DFT results

half-Heusler LiMgP; DFT (PBEsol); static dielectric constant κ 11.5
GeZrO4 in Cmmm; DFT (PBEsol); static dielectric constant κ 24.4
B3NP2 in #44, (100) plane strained biaxially by +1%; DFT (PBEsol) (remark: doubtful); static dielectric constant κ 9.8
Ba2YNbO6 in Fm-3m, +1% biaxial strain in the (111) plane; DFT (PBEsol); static dielectric constant κ 92.0; vs lab value: unstrained Ba2YNbO6 (Fm-3m): static permittivity 29 (ceramic, 300 K, at 4.9 GHz)
InScAl2N4 in #156, pressurized to 9 GPa; DFT (PBE); static dielectric constant κ 10.7
MgZnO2 in R3m, at 6 GPa; DFT (PBE); static dielectric constant κ 7.2
Ge3SnO8 in #10; DFT (PBEsol) (remark: doubtful); static dielectric constant κ 13.8
MgCd2ZnS4 in P3m1, +1% biaxial strain in the (0001) plane; DFT (PBEsol); static dielectric constant κ 8.9